First-principles data

crystal  space group  system  functional  calculated E_g [eV]
PtY2Te  -  (11-20) slab, with a thickness of about 12 Å, orientation given in the ordered crystal's own axes  MS-B86bl  0.00
Al2S2Te  No. 12  -  HSE06+D3(BJ)  1.33
CdTl2SiTe4  No. 121  -  ωB97X  4.81
NiIr2Ge4  -  (001) slab, with a thickness of about 11 Å, orientation given in the ordered crystal's own axes  DFT (LDA)  0.00
Ba2GeNAs (010)  No. 11  d_slab = 4.2 Å  DFT (LDA)  0.50
Cu9ScCa2  No. 12  -  hybrid DFT (HSE06)  0.00
ZrHfO4 (110)  No. 141  d_slab = 7.1 Å  MS2  3.47
ScAl2Si2  P-3m1  (0001) surface, 18.5 Å film  hybrid DFT (HSE06)  0.00